DFT results

beta-silicon nitride, Si-site C, charge state -2, C relaxed off-center by GGA-PBEsol => smallest eigenvalue of the on-site force-constant matrix of C 19.5 eV/Å², intermediate principal on-site spring constant k_mid of carbon 25.8 eV/Å², on-site IFC of C (stiffest axis) 31.5 eV/Å²
α-Al2O3 [R-3c], C on O's site, charge +4, C relaxed off the site, like an interstitial beside a vacancy by r²SCAN => smallest eigenvalue of the on-site force-constant matrix of C 11.1 eV/Å², intermediate principal on-site spring constant k_mid of carbon 41.3 eV/Å², on-site IFC of C (stiffest axis) 42.7 eV/Å²